First-principles data

Q: What does r²SCAN give for a (11-20) slab of Al2 N2 Ti3 V1 in P3m1 (7.3 Å thick layer)?
A: The surface energy is 2.37 J/m².

Task: estimate the r²SCAN result for a (101) slab of Ag1 Ni1 Zr4 in P4/mcc (8.2 Å thick layer).
Answer: electron work function 3.50 eV

Task: estimate the GGA-PBEsol result for a (010) slab of S3 Sb1 Y1 in P2_1/m (10.1 Å thick layer).
Answer: VBM depth below vacuum 4.94 eV

Task: estimate the SOGGA result for the neutral point defect V_Ag in Ag1 Mo3 in Cmmm (36-atom simulation cell, Mo-rich chemical potentials) (remark: doubtful: it includes the strain energy of another functional's geometry).
Answer: defect formation energy 2.63 eV

Q: What does PET-OMat-S (machine-learned potential) give for V2PdAgS4 in P-3m1?
A: The mean atomic volume is 16.7 A^3/atom.

Q: What does r²SCAN+D3(BJ) give for a 2D sheet of Hf1 S2 Se2 V1 in C2/m (2-layer stack)?
A: The density of states N(E) averaged over approximately EF ± 0.2 eV is 0.324 states/eV per atom, the spin polarization near EF is 77.55 % and the largest on-site spin moment is 1.412 Bohr magnetons.

Q: What does r²SCAN+rVV10 give for the point defect Ga_Si (next to 3 Ge, 3 Mo, 2 Si and 2 Ta) in Ge4 Mo3 Si4 Ta1 in Pm (1 out of 8)?
A: The substitution energy is 0.79 eV.

Task: estimate the LDA result for a (11-20) slab of Bi1 C2 Ga1 Sc4 in P-6m2 (6.7 Å thick layer) (remark: doubtful: it includes the strain energy of another functional's geometry).
Answer: surface energy 1.45 J/m²

Q: What does PET-MAD-S 1.6 (machine-learned potential) give for the (110) surface of TaPt8 in I4/mmm (17.7 Å film)?
A: The surface energy is 1.85 J/m².

Task: estimate the r²SCAN result for a neutral Sc vacancy (site 3 of 3) in Sc5N4 in R-3m (36-atom cell).
Answer: density of states N(E) averaged over approximately EF ± 0.4 eV 0.174 states/eV per atom

Q: What does r²SCAN give for a neutral Hf vacancy in Hf2TiTaN in P4/mmm (40-atom cell)?
A: The average outward displacement of the defect's nearest neighbors is 0.002 Å and the largest displacement magnitude among host-lattice atoms is 0.172 Å.

Q: What does N12 give for the neutral point defect Li_i in S1 Se5 Sn2 Ta1 in Cm (vs. pure elements, 27 atoms/cell) (remark: doubtful: it includes the strain energy of another functional's geometry)?
A: The defect formation energy is -1.59 eV.

Task: estimate the HSE result for a (11-20) slab of La1 Si3 Ta1 in P6_3/mmc (9.3 Å thick layer) (remark: doubtful: it includes the strain energy of another functional's geometry).
Answer: surface energy 1.80 J/m²

Q: What does GGA-PBEsol give for Pb substituting for Sn in Zr6IrSn2 in P-62m (1 in 6)?
A: The density of states N(E) averaged over approximately EF ± 0.4 eV is 0.996 states/eV per atom.

Q: What does GGA-PBEsol give for Ag3 Au1 Sb4 Sn4 in P-43m?
A: The Hill-averaged shear modulus GH is 4.87 GPa, the polycrystalline Young's modulus (Hill) is 14.28 GPa, the largest normal-mode wavenumber at the simulation cell's Brillouin-zone center is 126.0 1/cm, the E_mix (ref. AgSnSb and AuSnSb, both F-43m) is 1.35 meV atom⁻¹, the isotropic Poisson ratio (VRH) is 0.465 and the polycrystalline P-wave velocity is 3.048 km/s.

Q: What does GGA-PBEsol give for a (100) slab of Co1 Ge2 in C2/m (7.2 Å thick layer)?
A: The density of states N(E) averaged over approximately EF ± 0.2 eV is 0.570 states/eV per atom.

Task: estimate the r²SCAN result for CaScSe2 in P4/mmm.
Answer: density of states N(E) averaged over approximately EF ± 0.2 eV 0.427 states/eV per atom and mean Fermi speed 5.515 10⁵ m/s

Task: estimate the r²SCAN+D4 result for the neutral point defect V_Cl in Ag1 Cl6 Fr2 In1 in Fm-3m (40-atom supercell) (remark: doubtful: the moment doesn't fit the electron count, so bands are partly filled on this k-mesh).
Answer: total spin moment ms of the cell 0.750 Bohr magnetons and largest on-site spin moment 0.203 Bohr magnetons

Task: estimate the HSE result for a neutral Au vacancy in BaCaAu2Sb2 in P-3m1 (24-atom cell, from the pure elements) (remark: doubtful: it includes the strain energy of another functional's geometry).
Answer: defect formation energy 0.77 eV

Q: What does HSE06+D3 give for a 2D sheet of Ge1 In1 Te3 in R-3 (2-layer stack) (remark: doubtful)?
A: The average electron effective mass is 0.11 m0.

Q: What does GGA-PBEsol give for Y5Sc3C2N2S4 in Cm?
A: The ΔEf is -1.70 eV/atom.

Task: estimate the r²SCAN result for the point defect Ge_B in chalcopyrite CuBSe2 (1 out of 8).
Answer: substitution energy 1.06 eV

Task: estimate the HSE result for the point defect Ag_Pt (next to 6 Te) in Pt2 Te3 in C2/m (1 out of 12).
Answer: substitution energy 2.21 eV

Q: What does LDA give for a (10-10) slab of Al1 Ba1 Cu2 in R-3m (3.7 Å thick layer) (remark: doubtful: it includes the strain energy of another functional's geometry)?
A: The surface energy is 1.33 J/m².